- fluorinated ZnO(101̄0) surface of wurtzite, 11.9 F per nm², Cl atom (bonded to Hf; Cl-Hf 2.41 Å) of intact adsorbed HfCl4, coverage 0.75 per nm²: PBEsol ΔSCF on r2SCAN+rVV10 geometries (remark: its lab check passed, but had no case like this; the surface is metastable, as it has a lower form; at best metastable, as a reacted form is lower; a bond of the surface opens) Cl 2p3/2 binding energy (referenced to the vacuum level of the adsorbate-free surface, calibrated to one measured line) 205.49 eV
- bare Ge(100), with buckled dimers (p(2×2)), reaction InMe2* → InMe* + Me* (further dissociation; following InMe3 → InMe2* + Me*; the grafted In is bonded to two Ge of the surface), 1.28 nm² cell: transition-state theory on HSE06-D3(BJ)//r2SCAN+rVV10 (remark: not checked against measurements) log10(k/s⁻¹) at 100 °C 8.2, log10(k/s⁻¹) at 200 °C 9.1, log10(k/s⁻¹) at 300 °C 9.8, log10(k/s⁻¹) at 400 °C 10.2
- clean Si(100) surface with the p(2×2) buckled-dimer reconstruction, one impact of a neutral 50 eV Ar atom, incident at 55° from the normal, on a line that passes 1.52 Å from Si 0.7 Å below the top and 1.34 Å from Si 1.4 Å below the top, slab at 0 K: r2SCAN molecular dynamics (remark: not checked against measurements; one trajectory, not a mean) reflected Ar kinetic energy 1.06 eV, energy ratio E1/E0 of the scattered Ar projectile 2.1 %, kinetic energy of the Si ejected from the front 19.02 eV, exit angle of the Si ejected from the front (from the normal) 59 degrees, θ_out of reflected Ar w.r.t. the surface normal 32 °, total scattering angle of reflected Ar with respect to the incident beam direction 93 °
- Si3Ge (P-4m2) with Zn on 6.25% of the Ge sites (7.5×10²⁰ cm⁻³), ordered alloy, periodic array of neutral dopants, at the undoped r2SCAN lattice, no spin-orbit coupling: TASK on r2SCAN geometries (remark: not checked against measurements) energy shift of the top of the valence band on doping, with the cores of the host atoms lined up 0.280 eV, unfolded spectral weight of the valence band maximum 86 %, atom-projected weight of Zn at the valence band edge EV 7.0 %, shift of the conduction band minimum on doping, referenced to the host atomic cores 0.110 eV, Bloch character retained by the conduction band edge 96 %, zinc character of the conduction band edge 1.7 %
- (0001) surface of α-Al₂O₃, hydroxylated with 15.3 bridging OH per nm², reaction O-H* + NbF5 → O-NbF4* + HF (first ligand exchange), 1.37 nm² cell: HSE06-D3(BJ)//r2SCAN+rVV10 (remark: not checked against measurements; includes a rearrangement of the surface; other bonds change too) reactant adsorption energy (negative if bound) -1.90 eV
- GaN(101̄0) (clean surface), intact adsorbed MgCp2, coverage 1.01 per nm²: r2SCAN on r2SCAN+rVV10 geometries (remark: partly dissociated, with a bond stretched by over 18%) E_vac(with adsorbate) − E_vac(without adsorbate) -0.84 eV
- hydroxylated m-HfO₂(1̄11) with 2.3 terminal and 2.3 bridging OH groups per nm², band of the symmetric C-F stretch of CF bonded to C and two F (mixed with the skeletal bend at C bonded to C and two O; C-C stretch of C bonded to C and two O; one mode per cell) at the reacting site after the step OH* + CF3COOH → O2CCF3* + H2O, 1.3 nm² cell: GGA-PBEsol (remark: such values missed their lab check in r2SCAN+rVV10; the product may have lower forms) ν̃_harm 833 cm^-1
- bare β-Si3N4(0001), band of the N-C stretch of CH3 bonded to N (mixed with the C-C stretch of CH3 bonded to C; the lower in wavenumber of 2 such; one mode per cell) at the reacting site after the step Hf(NEtMe)4 → Hf(NEtMe)3* + NEtMe*, 1.5 nm² cell: rev-vdW-DF2 (remark: not checked against measurements; the product may have lower forms) infrared intensity I⊥ (per cell, field perpendicular to the surface plane) 0.1 km/mol
- amorphous In-Ga-Zn oxide (In:Ga:Zn = 1:2:1), O atom (neighbours Ga at 1.88 Å (which has 4 O), In at 2.07 Å (4 O), Zn at 2.09 Å (4 O), Ga at 2.11 Å (5 O); 2.47 Å from the defect) at an O vacancy (charge +2; the missing O was bonded to 2 In, 1 Ga and 1 Zn; nearest metals Ga at 2.1 Å, In at 2.3 Å, Zn at 2.6 Å, In at 3.1 Å and Zn at 3.3 Å), 1 eV broadening, energy scale calibrated to ZnO's measured peak: LAK with a full core hole on r2SCAN geometries (remark: not checked against measurements; a learned potential made the glass) absolute height of the 1st of 3 peaks in the oxygen K-edge absorption spectrum 1.19 Mb, O K-edge absorption cross section at the 2nd of 3 peaks 0.52 Mb, oxygen K-edge X-ray absorption cross section at peak 3 of 3 0.36 Mb
- monoclinic ZrO₂ (space group P2₁/c), titanium atom occupying a zirconium lattice site (TiZr), net spin 1 μB at charge +1 and 0 μB at charge 0: HSE (remark: the same atoms are lower as another defect; such energies were too low in their lab check) vertical emission energy for radiative electron capture at charge state +1 3.54 eV
- Ru (space group P63/mmc), Ti-S pair (Ti on Ru's site and S on Ru's site), 96-site supercell, 2.60 Å apart, on lattice sites 2.71 Å apart, sharing 2 host neighbours: r²SCAN closest S-Ru contact 2.28 angstrom, offset Δr(S) from the lattice site 0.48 angstrom
- clean AlAs(001)-c(4×4)β surface, reaction PH2C(CH3)3(g) → PHC(CH3)3* + H* (dissociative adsorption) at the two atoms of one dimer (bare As and bare As), the dimer is the middle one of its block, 1.28 nm² cell: rev-vdW-DF2//r2SCAN+rVV10 (remark: not checked against measurements) reactant adsorption energy (negative if bound) -0.41 eV, ΔE from isolated reactants to the product in its lowest-energy configuration found -0.43 eV
- single Sb adatom at a close-packed step on vicinal Ni(100): transition-state theory on RPBE (remark: the same calculation in r2SCAN+rVV10 missed its lab check on barriers) rate constant k(25 °C) per path for terrace hops 0.62 s⁻¹, rate constant k(100 °C) per path for terrace hops 210 s⁻¹, rate constant k(250 °C) per path for terrace hops 160000 s⁻¹, rate constant k(400 °C) per path for terrace hops 6.5e+06 s⁻¹
- bare GaAs(110), C atom (bonded to H and 2 C) of intact adsorbed hexafluoroacetylacetone (enol), coverage 0.74 per nm²: r2SCAN ΔSCF on r2SCAN+rVV10 geometries (remark: not checked against measurements) C 1s core-level shift (CLS) referenced to C bonded to H and 2 C atoms in gas-phase hexafluoroacetylacetone (Hhfac) -2.79 eV, initial-state part of the C 1s shift (relative to C bonded to H and 2 C in gaseous Hhfac) -0.96 eV, final-state (screening) part of the C 1s shift (relative to C bonded to H and 2 C in gaseous Hhfac) -1.83 eV
- sixfold-coordinated site on ScF₃(100), reaction Sc* + 3 F* + 3 HI(g) → Sc vacancy + ScI3(g) + 3 HF(g) at a top Sc atom (originally bonded to 6 F), 1.62 nm² cell: r2SCAN+rVV10 (remark: this method missed its lab check on which materials etch; includes a rearrangement of the surface; the vacancy's form may be peculiar to r2SCAN+rVV10) energy change of the overall reaction per etched atom 5.19 eV
- α-cristobalite SiO₂ (101) with silanol number αOH = 4.9 nm⁻² (single silanols), Ge atom (in C10H28GeO2SbSi2; bonded to 2 O and Sb, and to O of the surface) of the adsorbed product of the step O-Ge(OEt)3* + Sb(SiMe3)3 → O-Ge(OEt)2(Sb(SiMe3)2)* + SiMe3(OEt) (earlier: Ge(OEt)4 binds at O-H and loses OEt as EtOH), coverage 0.61 per nm²: r2SCAN ΔSCF on r2SCAN+rVV10 geometries (remark: not checked against measurements; a 3p hole stands in for the 3d one; the product may have lower forms) initial-state part of the Ge 3d5/2 shift (relative to Ge bonded to 4 O in gaseous Ge(OEt)4) 1.02 eV
- Al(C₂H₅)F* fragmentation step giving AlF* + C₂H₅* on a RuAl(110) slab with an Al/Ru mixed termination: harmonic transition-state theory on RPBE//rev-vdW-DF2 log10(k1/s⁻¹), forward step, T = 200 °C 9.6, log10(k1/s⁻¹), forward step, T = 300 °C 10.0, log10(k1/s⁻¹), forward step, T = 400 °C 10.3, log10 of the reverse rate constant in s⁻¹ at 300 °C, per site at unit coverages 8.7
- amorphous oxide with a metal composition of In:Ga:Zn = 3:2:1, In atom (bonded to 5 O; to 6 O without the defect; 2.45 Å from the defect) at an O vacancy (charge +2; the missing O was bonded to 4 In; nearest metals In at 2.2 Å, In at 2.4 Å, In at 2.5 Å, In at 2.5 Å and In at 3.0 Å): LAK on r2SCAN geometries (remark: such values missed their lab check, which had only other elements; a learned potential made the glass) ¹¹⁵In NQCC (C_Q) -255 MHz
- wurtzite AlN (space group P63mc), Ni on Al's site, charge 0, spin 3/2, about C3v symmetry, nucleus: Ni with 4 N at 1.93 to 1.95 Å, part of the defect and with the most spin: DD-PBE0 on HSE06 geometries (remark: not checked against measurements) nuclear quadrupole coupling constant e²qQ/h of ⁶¹Ni -4.54 MHz
- the aqueous cleavage of the Sn-O bond of Sn(OH)3-OSn(OH)2CH3 (a cluster model of a tin-oxo resist) by acid hydrolysis with H3O⁺, 3 further explicit waters, etchant at 1 mol/L, hydrolysis: B3LYP-D4/C-PCM (remark: this method missed its lab check; the metal has fewer neighbors than in many solids, so may react far more easily than its film; the metal may hold too few waters; ωB97M-V's barriers on metals are below measured ones; forms with a further bridge, which can be much lower, were left out) Gibbs free energy increase at 25 °C between the two points that define the ωB97M-V barrier 23.3 kJ mol⁻¹
- gaseous VHEt3, name: triethylhydridovanadium: B2GP-PLYP-D3(BJ)//ωB97X-D3(BJ) (remark: not checked against measurements) VIE 6.89 eV, IE_ad (rearranged cation structure) 5.68 eV, VEA 0.85 eV, adiabatic electron affinity (AEA) 1.46 eV
- Ti-doped Si (Fd-3m, 7.7×10²⁰ cm⁻³, 1.56 at.% substitutional Ti), periodic array of neutral dopants, at the undoped r2SCAN lattice, no spin-orbit coupling: TASK on r2SCAN geometries (remark: not checked against measurements) mean energy of the Ti d level in the valence band (above the valence band edge) -0.65 eV, bottom of the Ti d level in the valence band (above the valence band edge) -1.07 eV, top of the Ti d level in the valence band (above the valence band edge) -0.36 eV, filling of the Ti d level in the valence band 100 %, share on Ti of the Ti d level in the valence band 30 %
- InGaZnO4 (space group P2/m), Tc on Ga's site, Ga and Zn ordered in rows, charge 0, spin 2, about Cs symmetry, nucleus: Ga with 5 O at 1.84 to 2.23 Å, 3.41 Å from the atom with the most spin, mean of 2 alike: r2SCAN on HSE06 geometries (remark: the isotropic part lacks core polarization; in a test radical the isotropic part was over 25% off the all-electron value) isotropic hyperfine parameter a(⁶⁹Ga) 38.7 MHz, anisotropic part (A∥ − a_iso)/2 of the ⁶⁹Ga hyperfine interaction 1.29 MHz
- amorphous In-Zn-O with In:Zn = 2:1, In atom (neighbours O at 2.11, 2.13, 2.21, 2.25, 2.28 and 2.28 Å; nearest metal In at 3.26 Å; 2.57 Å from the defect) at interstitial H (charge +1; as a hydroxyl; nearest metals Zn at 2.5 Å, In at 2.6 Å, In at 2.6 Å, Zn at 2.7 Å and In at 2.8 Å): LAK on r2SCAN geometries (remark: such values missed their lab check, which had only other elements; a learned potential made the glass) ¹¹⁵In NQCC (C_Q) 122 MHz, EFG asymmetry parameter η 0.34